Calculations on AlN (wurtzite), In content 33.3% of cation sites ((0001) film, in-plane biaxial strain +3%, a single quasi-random Al32In16N48 configuration) with r²SCAN (remark: not checked against measurements) yield a static k value perpendicular to the c-axis at fixed strain of 9.90 and a static dielectric constant parallel to c at constant strain, ε_∥^S of 11.24.
Calculations on magnesium- and silicon-codoped wurtzite Al0.75Sc0.25N, with 4.17% and 4.17% of cation sites occupied, respectively (fully relaxed, single Al32Sc12Si2Mg2N48 SQS) with r²SCAN yield a static k value perpendicular to the c-axis at fixed strain of 9.16 and a static dielectric constant parallel to c at constant strain, ε_∥^S of 12.18.
Calculations on lithium- and boron-codoped wurtzite ZnO, with 25% and 25% of cation sites occupied, respectively (fully relaxed, single Zn24Li12B12O48 SQS) with r²SCAN (remark: not checked against measurements) yield a static k value perpendicular to the c-axis at fixed strain of 8.41 and a static dielectric constant parallel to c at constant strain, ε_∥^S of 11.80.
Calculations on wurtzite AlN with Mg on 12.5% of the cation sites and Hf on 12.5% of the cation sites, with the dopants filling whole columns along c (stress-free, Al36Mg6Hf6N48 cell) with r²SCAN yield a static k value perpendicular to the c-axis at fixed strain of 8.48 and a static dielectric constant parallel to c at constant strain, ε_∥^S of 11.83.
Calculations on wurtzite ZnO with Cd on 25% of the cation sites ((0001) film at +2% biaxial strain, one quasi-random Zn36Cd12O48 cell) with r²SCAN+rVV10 (remark: not checked against measurements) yield a static k value perpendicular to the c-axis at fixed strain of 9.98 and a static dielectric constant parallel to c at constant strain, ε_∥^S of 11.21.
With LDA, we obtain for zinc- and zirconium-codoped wurtzite GaN, with 25% and 25% of cation sites occupied, respectively (fully relaxed, single Ga24Zn12Zr12N48 SQS) (remark: not checked against measurements) a static k value perpendicular to the c-axis at fixed strain of 12.38 and a static dielectric constant parallel to c at constant strain, ε_∥^S of 22.99.
With r²SCAN, we obtain for wurtzite BeO with Mg on 41.7% of the cation sites (stress-free, one quasi-random Be28Mg20O48 cell) (remark: not checked against measurements) a static k value perpendicular to the c-axis at fixed strain of 9.60, a static dielectric constant parallel to c at constant strain, ε_∥^S of 9.78, an ε∞ (E ⊥ c) of 2.90 and an ε_∞,∥ of 2.94.
With r²SCAN+rVV10, we obtain for wurtzite GaN with Lu on 16.7% of the cation sites (stress-free, one quasi-random Ga40Lu8N48 cell) (remark: not checked against measurements) a static k value perpendicular to the c-axis at fixed strain of 10.06 and a static dielectric constant parallel to c at constant strain, ε_∥^S of 11.68.
With r²SCAN, we obtain for zinc- and molybdenum-codoped wurtzite GaN, with 6.25% and 2.08% of cation sites occupied, respectively (fully relaxed, single Ga44Zn3MoN48 SQS) (remark: not checked against measurements) a static k value perpendicular to the c-axis at fixed strain of 10.36 and a static dielectric constant parallel to c at constant strain, ε_∥^S of 11.96.
With r²SCAN, we obtain for Al0.83Sc0.17N (wurtzite), Ga content 16.7% of cation sites (fully relaxed, single Al32Sc8Ga8N48 SQS) a static k value perpendicular to the c-axis at fixed strain of 8.96 and a static dielectric constant parallel to c at constant strain, ε_∥^S of 11.05.
With r²SCAN+rVV10, we obtain for Ca-substituted wurtzite GaN, 6.25% on cation sites, with 2.08% of N sites vacant to compensate (fully relaxed, single Ga45Ca3N47 SQS) (remark: not checked against measurements) a static k value perpendicular to the c-axis at fixed strain of 10.11 and a static dielectric constant parallel to c at constant strain, ε_∥^S of 11.35.
With r²SCAN+rVV10, we obtain for AlN (wurtzite), Sc content 16.7% of cation sites (fully relaxed, single Al40Sc8N48 SQS) a static k value perpendicular to the c-axis at fixed strain of 8.61 and a static dielectric constant parallel to c at constant strain, ε_∥^S of 10.92.
With r²SCAN+rVV10, we obtain for wurtzite GaN with Ca on 8.33% of the cation sites and Ti on 8.33% of the cation sites ((0001) film at +2% biaxial strain, one quasi-random Ga40Ca4Ti4N48 cell) (remark: not checked against measurements) a static k value perpendicular to the c-axis at fixed strain of 11.36 and a static dielectric constant parallel to c at constant strain, ε_∥^S of 13.31.
Calculations on lithium- and tantalum-codoped wurtzite AlN, with 8.33% and 8.33% of cation sites occupied, respectively (fully relaxed, single Al40Li4Ta4N48 SQS) with r²SCAN yield a static k value perpendicular to the c-axis at fixed strain of 8.95 and a static dielectric constant parallel to c at constant strain, ε_∥^S of 13.39.
With PBEsol, we obtain for wurtzite GaN with B on 8.33% of the cation sites ((0001) film at +1% biaxial strain, one quasi-random Ga44B4N48 cell) (remark: not checked against measurements) a static k value perpendicular to the c-axis at fixed strain of 10.60 and a static dielectric constant parallel to c at constant strain, ε_∥^S of 11.53.
With PBEsol, we obtain for Al0.75Sc0.25N (wurtzite), Lu content 8.33% of cation sites (fully relaxed, single Al32Sc12Lu4N48 SQS) a static k value perpendicular to the c-axis at fixed strain of 9.99 and a static dielectric constant parallel to c at constant strain, ε_∥^S of 13.86.
With r²SCAN+rVV10, we obtain for sodium- and scandium-codoped wurtzite ZnO, with 4.17% and 4.17% of cation sites occupied, respectively (fully relaxed, single Zn44Na2Sc2O48 SQS) (remark: not checked against measurements) a static k value perpendicular to the c-axis at fixed strain of 8.52 and a static dielectric constant parallel to c at constant strain, ε_∥^S of 9.68.
Calculations on zinc- and hafnium-codoped wurtzite GaN, with 12.5% and 12.5% of cation sites occupied, respectively (fully relaxed, single Ga36Zn6Hf6N48 SQS) with LDA (remark: not checked against measurements) yield a static k value perpendicular to the c-axis at fixed strain of 10.72 and a static dielectric constant parallel to c at constant strain, ε_∥^S of 13.48.
With LDA, we obtain for AlN (wurtzite), Sc content 27.1% of cation sites ((0001) film, in-plane biaxial strain 0%, a single quasi-random Al35Sc13N48 configuration) (remark: not checked against measurements) a static k value perpendicular to the c-axis at fixed strain of 9.49 and a static dielectric constant parallel to c at constant strain, ε_∥^S of 12.70.
Calculations on wurtzite GaN with Sr on 25% of the cation sites and Hf on 25% of the cation sites (stress-free, one quasi-random Ga24Sr12Hf12N48 cell) with r²SCAN (remark: not checked against measurements) yield a static k value perpendicular to the c-axis at fixed strain of 12.49 and a static dielectric constant parallel to c at constant strain, ε_∥^S of 15.24.
Calculations on calcium- and germanium-codoped wurtzite AlN, with 25% and 25% of cation sites occupied, respectively (fully relaxed, single Al24Ca12Ge12N48 SQS) with r²SCAN yield a static k value perpendicular to the c-axis at fixed strain of 10.35 and a static dielectric constant parallel to c at constant strain, ε_∥^S of 11.38.
With PBEsol, we obtain for wurtzite Al0.75Sc0.25N with Y on 8.33% of the cation sites ((0001) film at +1% biaxial strain, one quasi-random Al32Sc12Y4N48 cell) (remark: not checked against measurements) a static k value perpendicular to the c-axis at fixed strain of 10.40 and a static dielectric constant parallel to c at constant strain, ε_∥^S of 15.10.
Calculations on sodium- and gallium-codoped wurtzite ZnO, with 4.17% and 4.17% of cation sites occupied, respectively (fully relaxed, single Zn44Na2Ga2O48 SQS) with PBEsol (remark: not checked against measurements) yield a static k value perpendicular to the c-axis at fixed strain of 9.79 and a static dielectric constant parallel to c at constant strain, ε_∥^S of 10.68.
Calculations on BeO (wurtzite), Zn content 41.7% of cation sites (fully relaxed, single Be28Zn20O48 SQS) with LDA (remark: not checked against measurements) yield a static k value perpendicular to the c-axis at fixed strain of 8.35, a static dielectric constant parallel to c at constant strain, ε_∥^S of 8.84, an ε∞ (E ⊥ c) of 3.66 and an ε_∞,∥ of 3.75.
With PBEsol, we obtain for Al0.67Sc0.33N (wurtzite), Y content 16.7% of cation sites ((0001) film, in-plane biaxial strain +3%, a single quasi-random Al24Sc16Y8N48 configuration) (remark: not checked against measurements; functionals disagree widely) a static k value perpendicular to the c-axis at fixed strain of 11.93 and a static dielectric constant parallel to c at constant strain, ε_∥^S of 29.40.
Calculations on strontium- and tin-codoped wurtzite GaN, with 25% and 25% of cation sites occupied, respectively (fully relaxed, single Ga24Sr12Sn12N48 SQS) with HSE06 (remark: not checked against measurements) yield a static k value perpendicular to the c-axis at fixed strain of 12.42 and a static dielectric constant parallel to c at constant strain, ε_∥^S of 13.92.
With r²SCAN+rVV10, we obtain for wurtzite AlN with Y on 25% of the cation sites (stress-free, one quasi-random Al36Y12N48 cell) a static k value perpendicular to the c-axis at fixed strain of 9.84 and a static dielectric constant parallel to c at constant strain, ε_∥^S of 12.49.
With r²SCAN+rVV10, we obtain for beryllium- and germanium-codoped wurtzite AlN, with 8.33% and 8.33% of cation sites occupied, respectively (fully relaxed, single Al40Be4Ge4N48 SQS) a static k value perpendicular to the c-axis at fixed strain of 8.24 and a static dielectric constant parallel to c at constant strain, ε_∥^S of 9.74.
With r²SCAN, we obtain for lithium- and boron-codoped wurtzite ZnO, with 8.33% and 8.33% of cation sites occupied, respectively (fully relaxed, single Zn40Li4B4O48 SQS) (remark: not checked against measurements) a static k value perpendicular to the c-axis at fixed strain of 9.52 and a static dielectric constant parallel to c at constant strain, ε_∥^S of 9.65.
With r²SCAN+rVV10, we obtain for AlN (wurtzite), Lu content 8.33% of cation sites ((0001) film, in-plane biaxial strain -1%, a single quasi-random Al44Lu4N48 configuration) (remark: not checked against measurements) a static k value perpendicular to the c-axis at fixed strain of 8.04 and a static dielectric constant parallel to c at constant strain, ε_∥^S of 9.66.
With r²SCAN+rVV10, we obtain for wurtzite AlN with Sc on 8.33% of the cation sites ((0001) film at +2% biaxial strain, one quasi-random Al44Sc4N48 cell) (remark: not checked against measurements) a static k value perpendicular to the c-axis at fixed strain of 8.53 and a static dielectric constant parallel to c at constant strain, ε_∥^S of 10.63.
Calculations on GaN (wurtzite), Lu content 33.3% of cation sites ((0001) film, in-plane biaxial strain -3%, a single quasi-random Ga32Lu16N48 configuration) with r²SCAN+rVV10 (remark: not checked against measurements) yield a static k value perpendicular to the c-axis at fixed strain of 10.09 and a static dielectric constant parallel to c at constant strain, ε_∥^S of 11.60.